Simulation summary

1. O vacancy decorated with 2 H atoms in the interfacial region of Al₂O₃ on In₀.₅Ga₀.₅As(110), in amorphous Al₂O₃, 0.3 Å from interface 1, where Al₂O₃ meets the top (110) surface of In₀.₅Ga₀.₅As: DFT-r2SCAN (remark: one site in one model; shallow levels aren't counted; includes a wider rearrangement of the stack) stable charge state across the In₀.₅Ga₀.₅As band gap 2 e